We ran r²SCAN on PTeO5 (space group Pnma) and found that its ρ is 4.35 g/cm3.
We ran r²SCAN on monoclinic Nb1 O6 Sr2 Zn1 (space group C2/m) and found that its ρ is 5.68 g/cm3.